First-principles data

Compound & Symmetry & Case & Method & Remark & Result \\
\hline
Sc$_2$TaC$_2$ & C2/c & - & AM05 & - & density of states within about 0.2 eV of the Fermi level 0.432 states/eV per atom \\
NbPt$_2$S$_4$Se$_2$ & C2/m & at 6 GPa & rev-vdW-DF2 & - & density of states within about 0.2 eV of the Fermi level 0.506 states/eV per atom \\
Ag$_6$CdGa & P4/mmm & on the lattice of Ag6ZnGa & HISS & - & density of states within about 0.2 eV of the Fermi level 0.269 states/eV per atom \\
W$_2$NbAl$_5$ & I4/mmm & on the lattice of Ti2NbAl5 & optB88-vdW & - & density of states within about 0.2 eV of the Fermi level 0.642 states/eV per atom \\
AuCuIn$_2$Bi$_4$ & P3m1 & - & GGA-PBEsol & doubtful & density of states within about 0.2 eV of the Fermi level 0.486 states/eV per atom \\
Cr3Ir & Pm-3n & - & GGA-PBEsol & doubtful: the average over energy may be far from the value at the Fermi level itself, and can even change the other way & density of states within about 0.2 eV of the Fermi level 1.465 states/eV per atom \\
Ca$_2$Pd$_6$B & Fm$\bar{3}$m & - & WC & - & density of states within about 0.2 eV of the Fermi level 0.202 states/eV per atom \\
V$_4$ZnAlC$_2$ & P$\bar{6}$m2 & +3% uniaxial strain along [1-100] & HSE & - & density of states within about 0.2 eV of the Fermi level 0.387 states/eV per atom; energy relative to the unstrained cell 9.330 meV/atom; uniaxial stress, positive in tension 9.017 GPa \\